Calculated properties

PBEsol predicts that a (11-20)-oriented surface of ordered InP0.5As0.5 (R3m) (8.5 Å thick film) has an average nearest-neighbor distance of 2.559 Å, a film thickness measured between the outermost atomic centers of 7.077 Å and a smallest interatomic separation of 2.515 Å.
HSE06@PBE predicts that a (11-20)-oriented surface of ordered Ge0.25Si0.75 (R3m) (hydrogen-terminated film, 7.8 Å thick) has a calculated electronic band gap of 1.8 eV.